Simulation summary

AuGaSe2 (P42/m) by HSE06 hybrid DFT → V/N 34.1 Å³ per atom
Y8As4PSe3 (#166), P_As^{×} (site 1 of 2), 32-atom simulation cell, with respect to the elemental phases by DFT-LDA (remark: doubtful: it includes the strain energy of another functional's geometry) → defect formation energy -0.02 eV
HfNb3O8 (#166), N_O (site 1 of 4), 12.5% N-doped by HSE06 hybrid DFT → near-Fermi-level density of states (DOS, window half-width ≈ 0.4 eV) 0.589 states/eV per atom
BaTaNO2 (#74) by SCAN (remark: doubtful: it includes the strain energy of another functional's geometry) → E_form -2.67 eV/atom
BaAg2SiS2Te2 (#5) by HSE12s → CBM effective mass 0.45 m_0
cotunnite-type CaH2, He_i^{×}, 24-atom host supercell by BLYP → calculated largest spacing between adjacent energy levels near the Fermi level 3.268 eV, calculated gap between the highest occupied and lowest unoccupied levels 3.268 eV
(100)-oriented SrTcO3 surface (#12), 18.2 Å slab by MACE-MPA-0 (machine-learned potential) → surface formation energy 0.58 J m-2
Ti6InBi (#38) by mBEEF → near-Fermi-level density of states (DOS, window half-width ≈ 0.4 eV) 1.224 states/eV per atom
AgCu2AsSe4 (#42) by r2SCAN meta-GGA → calculated E_g 0.00 eV
(0001)-oriented TaPd3 surface (#194), 11.5 Å slab by HSE06 hybrid DFT → near-Fermi-level density of states (DOS, window half-width ≈ 0.2 eV) 0.318 states/eV per atom
Rb3LuF6 (#12) by rev-vdW-DF2 → CBM effective mass 0.50 m_0
SrMg2Y (#123), V_Sr^{×}, 32-atom host supercell by r2SCAN meta-GGA → near-Fermi-level density of states (DOS, window half-width ≈ 0.4 eV) 0.904 states/eV per atom
(101)-oriented VPt4 surface (#87), 9.8 Å slab by vdW-DF-cx → electron work function 5.30 eV
Ga6AlAs5Sb2 (#1), Se_Sb (next to 3 Al and 1 Ga), on 1 of 6 sublattice sites by r2SCAN+SOC (remark: doubtful: it includes the strain energy of another functional's geometry) → substitutional energy -0.68 eV
Fe2Co2PtNi3 (#25), Ni_Co^{×} (next to 2 Co, 4 Fe, 4 Ni and 2 Pt), 32-atom host supercell by r2SCAN meta-GGA → mean radial shift ⟨Δr⟩ of the defect's first neighbours (negative if inward) -0.003 Å, maximum host-atom displacement Δr_max 0.028 Å
(100)-oriented TlHF2 surface (#140), 11.7 Å slab by r2SCAN meta-GGA → ionization energy 7.11 eV
(100)-oriented Ru2NiCuAl4 surface (#107), 8.0 Å slab by HSE12s → near-Fermi-level density of states (DOS, window half-width ≈ 0.2 eV) 0.367 states/eV per atom
RhPt2Zn4 (I4/mmm), Al substituting for Zn, 6.25% Al by r2SCAN+SOC → near-Fermi-level density of states (DOS, window half-width ≈ 0.4 eV) 0.287 states/eV per atom
Pd2Cu7 (#162) by MACE-MPA-0 (machine-learned potential) → elastic stiffness coefficient c44 51.03 GPa, polycrystalline Poisson's ratio ν (Hill average) 0.336, longitudinal wave velocity of the polycrystalline aggregate 4.785 km/s, aggregate shear-wave velocity V_S 2.380 km/s, elastic Debye temperature θ_D 339.0 K
(100)-oriented Ta4CS5 surface (#12), 14.6 Å slab by DFT (PBEsol) → surface formation energy 0.36 J m-2
(100)-oriented Mg2LaInSi surface (#107), 8.8 Å slab by DFT (PBEsol) → electron work function 3.66 eV
TiNb2WAl12 (Cmm2), neutral Nb-on-Al antisite (next to 8 Al, 1 Nb, 1 Ti and 2 W), 48-atom cell by r2SCAN meta-GGA → near-Fermi-level density of states (DOS, window half-width ≈ 0.4 eV) 0.247 states/eV per atom
(10-10)-oriented ordered PbSn2S1.5Se1.5 surface (#164), 10.8 Å slab by DFT-LDA (remark: doubtful: it includes the strain energy of another functional's geometry) → surface formation energy 0.57 J m-2
ordered BaMg1.5Zn0.5 (#166), Cd_Mg, on 1 of 12 sublattice sites by HSE06 hybrid DFT → near-Fermi-level density of states (DOS, window half-width ≈ 0.4 eV) 0.801 states/eV per atom